[EAM (force field)] Fe₈Co₃Pt₂Ni₃ [Amm2]: bulk modulus B = 152 GPa
[r²SCAN] Ge₆SiC [P3m1], -2.4% biaxial strain in the (0001) plane: lattice parameter a = 3.722 Å, lattice constant c = 12.65 Å, mass per unit volume = 5.207 g/cm³, mean NN distance = 2.239 Å, distance from carbon to the closest atom in its first coordination shell = 1.988 Å, maximum first-shell bond length around carbon = 1.988 Å
[PET-OMat-S (machine-learned potential)] KVS₂O₈ [C2/m]: G_H = 20.03 GPa, polycrystalline Young's modulus (Hill) = 49.94 GPa, Poisson's ratio (Voigt–Reuss–Hill average) = 0.247, longitudinal sound speed in the polycrystalline material = 4.737 km s⁻¹, transverse elastic wave velocity in the polycrystal = 2.747 km s⁻¹, Debye temperature from elastic wave velocities = 370.4 K
[BEEF-vdW] Hf₃S₅Te [P3m1]: calculated electronic band gap = 0.00 eV